| Formula | Case | Method | Remark | Franck–Condon (vertical) transition level from charge 0 to +1, above Ev of a-InGa3Zn2O8 [eV] | Relaxation energy after the vertical transition from charge 0 to +1 [eV] | Offset ΔQ of the potential energy minima in the configuration coordinate diagram, +1/0 [amu^½ Å] |
|---|---|---|---|---|---|---|
| missing O atom near the interface of amorphous Al2O3 with amorphous InGa3Zn2O8 | 3-coordinated site (all Al) in amorphous Al2O3, 3.1 Å away from interface 2 | HSE06 | one site in one model; one charge is only metastable; this method missed its lab check; includes rebonding | 1.91 | 1.62 | 3.6 |